DFT-r2SCAN run on amorphous InGaZnO4 (cooled at 3 K/ps), O atom (neighbours In at 2.19 Å (which has 5 O), In at 2.21 Å (5 O), In at 2.23 Å (5 O), In at 2.32 Å (6 O); 2.64 Å from the defect) at an O vacancy (charge +1; the missing O was bonded to 2 In and 1 Zn; nearest metals Zn at 1.9 Å, In at 2.0 Å, In at 2.0 Å, Ga at 3.3 Å and Zn at 3.6 Å) (remark: a learned potential made the glass; this form is never the stable one in HSE06) finished: net s spin on the atom (in its PAW sphere) = 0.012 electrons, net p spin on the atom (in its PAW sphere) = 0.068 electrons